GaAs:Zr (F-43m, N_Zr = 3.4×10²⁰ cm⁻³, 1.56% of Ga sites) (periodic charge-neutral doping, pristine r2SCAN lattice constants, SOC not included) was studied in LAK on r²SCAN geometries (remark: not checked against measurements), where its theoretical mean height above the valence band edge of the majority-spin impurity band in the forbidden gap equals 1.27 eV, its theoretical lower edge of the spin-up (majority) impurity band in the bandgap relative to E_V equals 1.16 eV, its theoretical height of the majority-spin in-gap dopant band top above the VB edge equals 1.34 eV, its electron filling of the in-gap majority-spin dopant band equals 50 %, its projection of the spin-up (majority) in-gap impurity band onto the Zr atom equals 70 % and its proportion of the impurity-induced majority-spin gap states on the zirconium atom's nearest neighbours equals 4 %. heavily vanadium-doped SiGe (F-43m, 1.5×10²¹ dopant atoms/cm³ on 6.25% of the germanium sites) (ordered-alloy model without spin-orbit coupling, periodic arrangement of neutral dopant atoms, undoped bulk r2SCAN cell dimensions) was studied in TASK on r²SCAN geometries (remark: not checked against measurements), where its theoretical mean height above the valence band edge of the majority-spin impurity band in the forbidden gap equals 1.16 eV, its theoretical lower edge of the spin-up (majority) impurity band in the bandgap relative to E_V equals 1.01 eV, its theoretical height of the majority-spin in-gap dopant band top above the VB edge equals 1.59 eV, its electron filling of the in-gap majority-spin dopant band equals 0.0 %, its projection of the spin-up (majority) in-gap impurity band onto the V atom equals 58 % and its proportion of the impurity-induced majority-spin gap states on the vanadium atom's nearest neighbours equals 10 %. Tc-doped 2H-WS2 (P63/mmc) with 4.17% of W sites substituted (7.7×10²⁰ cm⁻³) (bulk, neutral dopants in a periodic supercell, pristine r2SCAN+rVV10 lattice constants, C2v site symmetry, SOC neglected) was studied in r²SCAN on r²SCAN+rVV10 geometries (remark: not checked against measurements; another form is close in energy, and other methods may prefer it), where its theoretical mean height above the valence band edge of the majority-spin impurity band in the forbidden gap equals 0.72 eV, its theoretical lower edge of the spin-up (majority) impurity band in the bandgap relative to E_V equals 0.54 eV, its theoretical height of the majority-spin in-gap dopant band top above the VB edge equals 0.80 eV, its electron filling of the in-gap majority-spin dopant band equals 99 %, its projection of the spin-up (majority) in-gap impurity band onto the Tc atom equals 32 % and its proportion of the impurity-induced majority-spin gap states on the technetium atom's nearest neighbours equals 16 %.